* Zr3GeO8 (Cmmm), same cell size and shape as Sn3GeO8: MACE-MPA-0 (machine-learned potential) K_0 230 GPa
* tantalum metal (Im-3m): LAK K_0 192 GPa [experimental value: bulk modulus 200 GPa (bcc)]
* WTi3Si2Ge2 (Pm): PET-OMat-S (machine-learned potential) K_0 145 GPa
* Ga3AlN3P (P3m1): PET-MAD-S 1.6 (machine-learned potential) K_0 144 GPa
* Hf2MoCN2 (Imm2): PET-OMat-S (machine-learned potential) K_0 257 GPa
* Sc4YN5 (I4/mmm): PET-OMAD-S (machine-learned potential) K_0 191 GPa
* Mg4S2SeTe (R3m): PET-OMAD-S (machine-learned potential) K_0 47 GPa
* ReSSe (P-3m1): PBE+D3(BJ) K_0 55 GPa